DFT results

Formula & Symmetry & System & Theory & Remark & Result \\
\hline
monoclinic Cu2CdSnS3Se & #8 & neutral sulfur self-interstitial, 32-atom cell, from the pure elements & DFT-LDA & doubtful: it includes the strain energy of another functional's geometry & formation enthalpy 1.1 eV \\
tetragonal MgEr2(001) & #139 & 13.2 Å film & DFT (PBEsol) & doubtful & magnetic moment 1.5 Bohr magnetons per atom \\
MgZrSn & - & (001) film, about 8 Å thick (on the ordered crystal's own axes) & DFT (PBEsol) & - & a-axis length 4.095 angstrom; average nearest-neighbor distance ⟨d_NN⟩ 2.897 angstrom; thickness between the outermost atoms 5.367 angstrom \\
LaScAgGa & - & (110) film, about 13 Å thick, with Sn for the outermost Ga & DFT (r2SCAN) & - & work function Φ 3.2 eV \\
trigonal MgAgCl3(10-10) & #162 & 22.7 Å film & PET-OMat-S (machine-learned potential) & - & surface energy per unit area 0.2 J/m² \\
monoclinic CrRu2(001) & #12 & 18.1 Å film & BEEF-vdW & - & work function Φ 5.0 eV \\
ScFe6Ge4 & R-3m & (0001) surface, 13.1 Å film & PBEsol+DMFT & not the ground state & largest persistent d-electron local moment in the paramagnet 1.919 Bohr magnetons; instantaneous d-shell moment (maximum over sites) 2.428 Bohr magnetons; mass enhancement m*/m 4.077 \\
monoclinic RbAgS3 & #15 & - & TASK & doubtful & effective mass of electrons 0.79 m₀ \\
tetragonal CaSc4Zn5(101) & #123 & 9.9 Å film & hybrid DFT (HSE06) & - & work function Φ 3.5 eV \\
chalcopyrite ZnSiAs2 & - & silicon-site indium, 1 in 8 & MACE-MPA-0 (machine-learned potential) & - & ΔE_sub 0.5 eV \\
Hf2Ti2VN5 & R-3m & P substituting for N (next to 6 Hf), 6.67% P & DFT (PBEsol) & - & a-axis length 3.087 angstrom; unit-cell parameter c 37.66 angstrom; average distance from the dopant site to its 6 nearest neighbors 2.403 angstrom; change in cell volume per atom 3.807 % \\
trigonal TiNbMo & #156 & - & DFT (PBEsol) & - & formation enthalpy -0.1 eV per atom \\
M-type YTaO4 & - & tantalum-site ruthenium, 1 in 4 & optPBE-vdW & - & total spin moment m_s of the cell 3 Bohr magnetons; maximum site-projected spin moment 1.865 Bohr magnetons \\
Y5Ag2In & I4/mcm & neutral In vacancy, 32-atom cell & DFT (r2SCAN) & - & electronic DOS in a window of about ±0.4 eV centered on the Fermi energy 1.080 states/eV per atom \\
monoclinic Zr2MoN3(100) & #12 & 5.7 Å film & hybrid DFT (HSE06) & - & calculated energy gap 0.0 eV \\
tetragonal La2ScPt2 & #127 & platinum-site zinc, 1 in 12 & MS0 & doubtful: it includes the strain energy of another functional's geometry & ΔE_sub 1.9 eV \\